Simulation summary

| crystal | symmetry | method | excess of the least direct gap over the band gap by DD-r2SCANH [eV] |
|---|---|---|---|
| AlF₃ | No. 92 | DD-r2SCANH | 0.00 |
| KGa2Te6Cl9 | P1 | DD-r2SCANH with spin-orbit coupling | 0.06 |
| Be₂As₂O₇ | No. 2 | DD-r2SCANH with spin-orbit coupling | 0.21 |
| β-B2O3 | Cmc21 | DD-r2SCANH | 0.23 |
| aragonite CaCO₃ | No. 62 | DD-r2SCANH | 0.01 |
| BaCO₃ | No. 188 | DD-r2SCANH with spin-orbit coupling | 0.00 |
| Ba2YNbO6 | Fm-3m | DD-r2SCANH with spin-orbit coupling | 0.00 |
| WVLiO₆ | No. 8 | DD-r2SCANH with spin-orbit coupling | 0.03 |
| LuYMgSnO6 | P21 | DD-r2SCANH with spin-orbit coupling | 0.00 |
| ScF₃ | No. 182 | DD-r2SCANH | 0.05 |
| MgSiO3 post-perovskite | Cmcm | DD-r2SCANH | 0.00 |
| β-Ge3N4 | P63/m | DD-r2SCANH with spin-orbit coupling | 0.00 |
| CaGeO₃ perovskite | No. 62 | DD-r2SCANH with spin-orbit coupling | 0.07 |
| AlLuO₂F₂ | No. 15 | DD-r2SCANH with spin-orbit coupling | 0.00 |
| Si3As2 | P63/mmc | DD-r2SCANH with spin-orbit coupling | 0.00 |
| Ca₃Tl₄O₉ | No. 8 | DD-r2SCANH with spin-orbit coupling | 0.50 |
| Si₃B₃P₃H₁₆ | No. 24 | DD-r2SCANH | 0.03 |
| α-Bi₂O₃ | - | DD-r2SCANH with spin-orbit coupling | 0.16 |
| TiPbSr₂O₆ | No. 14 | DD-r2SCANH with spin-orbit coupling | 0.22 |
| AlN₉ | No. 148 | DD-r2SCANH | 0.52 |
| Tl₆Si₂O₇ | No. 147 | DD-r2SCANH with spin-orbit coupling | 0.03 |
| CaB₂O₄(I) | - | DD-r2SCANH | 0.11 |
| Al2O3 | Pna21 | DD-r2SCANH | 0.00 |
| TiHf₅Th₁₀O₃₂ | No. 3 | DD-r2SCANH with spin-orbit coupling | 0.07 |